Within r2SCAN+rVV10, the band of the O-H stretch of weakly hydrogen-bonded OH bonded to Si (the lower in wavenumber of 2 such; 4 modes per cell) at the reacting site after the step O-SiMe3* + BCl3 → O-BCl2* + SiMe3Cl (earlier: SiMe3(NMe2) binds at O-H and loses NMe2 as HNMe2) on α-cristobalite SiO2(101) with 4.9 single silanols per nm² (1.6 nm² cell) (remark: such values missed their lab check in r2SCAN+rVV10; the product may have lower forms; rough for a hydrogen-bonded group) is found to have a Morse-estimated fundamental ν01 of 3550 1/cm.